Simulation summary

- monoclinic Ti₃Se₄ (space group C2/m): DFT-PBEsol D(E) averaged from about 0.2 eV below to about 0.2 eV above E_F 0.839 states/eV per atom, maximum site-projected spin moment 0.001 μ_B
- orthorhombic SrHgPBr (space group Pmm2), -1% uniaxial strain along [010]: DFT (LDA) theoretical smallest valence-to-conduction band gap at the same k-point 0.800 eV